First-principles data

| compound | space group | system | theory | remark | result |
|---|---|---|---|---|---|
| NiAuPd₃In | P6̄m2 | - | r²SCAN | doubtful: the average over energy may be far from the value at the Fermi level itself, and can even change the other way | density of states N(E) averaged over approximately EF ± 0.2 eV 0.415 states/eV per atom |
| C16H4Br4N4 | P-1 | +3.6% biaxial strain in the (100) plane | HSE06+D3 | - | lattice parameter along the a axis 5.861 angstrom; cell length b 6.301 angstrom; c lattice constant 11.77 angstrom; calculated density 2.288 g/cm3; mean nearest-neighbour (NN) spacing 1.339 angstrom; d_min(Br–first shell) 1.873 angstrom |
| Ag₂HfTeO₆ | Fm3̄m | - | PBEsol | - | V/N 12.4 Å^3/atom |
| TiCoPtAl | F4̄3m | uniaxial [001] strain of +2.4% | EAM (force field) | - | V/N 14.7 Å^3/atom |
| Mo₅Ni₂ | C2/m | P = 3 GPa | r²SCAN | - | density of states N(E) averaged over approximately EF ± 0.2 eV 0.772 states/eV per atom |
| HfSn₄Se₇Te₃ | P3m1 | - | LDA | - | calculated band gap 0.00 eV |
| Fe2Pd8Pt | C2/m | - | PBEsol | - | V/N 14.2 Å^3/atom |
| ZrAu₄ | I4/m | - | EAM (force field) | - | lowest optical phonon frequency at Γ (imaginary shown as negative) 65.52 cm-1 |